Q: What does DD-PBE0 on HSE06 geometries give for a gallium monovacancy neighboring selenium on the arsenic site in zincblende gallium(III) arsenide (charge -1, spin 1/2, about Cs symmetry, nucleus: As with 4 Ga at 2.45 to 2.47 Å, 4.16 Å from the atom with the most spin, mean of 2 alike) (remark: probably depends on the cell's size; the isotropic part lacks core polarization)?
A: The isotropic ⁷⁵As hyperfine coupling a is 5.56 MHz and the axial ⁷⁵As hyperfine coupling b (A∥ = a + 2b) is 8.87 MHz.